DFT results

## SrPdGa2 [Cmcm]
r2SCAN meta-GGA results
ΔEf: -0.67 eV/atom

## Bi4In4K3 [Immm]
r²SCAN+rVV10 results
elongation ratio of the Wulff shape: 1.04
flatness of the minimum-surface-energy crystal shape: 1.09
area fraction of the dominant facet family in the Wulff shape: 42 %
weighted surface energy of the Wulff shape: 0.368 J m-2
formation energy of a 5 nm nanoparticle: -0.211 eV/atom
ECS sphericity: 0.95

## Ga2BeS4 [I-4], (1 0 0)-oriented surface
r2SCAN meta-GGA results
E_vac − E_VBM: 6.47 eV

## V3Ti3Ge5 [C2/m], (1 0 0)-oriented surface
r2SCAN meta-GGA results
r²SCAN adsorption energy E_ads of molecularly adsorbed H2O: -1.45 eV

## InPb6Te8 [R-3], (0001)-oriented surface
r²SCAN+rVV10 results
work function φ: 5.24 eV

## Al2ZrSi [I-4m2], (1 1 2)-oriented surface
RPBE results
adsorption energy of intact H2 (RPBE): -0.34 eV

## RhCa7Sr24O32 [Pm]
r2SCAN meta-GGA results
ΔEf: -2.90 eV/atom

## ZnRhSc [I4mm]
r2SCAN meta-GGA results
G: 42 GPa
elastic modulus: 114 GPa